Task: estimate the r2SCAN+rVV10 with HSE06 band edges result for a Ba_Hf center in 1T-hafnium disulfide in P-3m1, No. 164 (remark: a charge may not be stable; a lower state may be missing).
Answer: lowest stable charge -2 e

Q: What does HSE06 hybrid DFT give for a Cr_Si center in orthorhombic silicon carbodiimide nitride in Aea2, No. 41 (remark: the carriers may be the host's own; a charge may not be stable; this method missed its lab check)?
A: The lowest stable charge is -2 e.